Crystal, Space group, Case, Theory, Result
orthorhombic NaBF₄, -, +1.2% shear strain between [010] and [001], PBEsol, mean electron effective mass 0.64 electron masses
TaSbO₅, No. 47, -, MACE-MPA-0+D3(BJ) (machine-learned potential), volume 14.1 Å³ per atom
TaCo2Al, P4/mmm, no spin, r2SCAN, volume 12.8 Å³ per atom
Sn₅PbBa₄O₁₅, No. 123, +1% biaxial strain in the (001) plane, PBE, mean electron effective mass 0.15 electron masses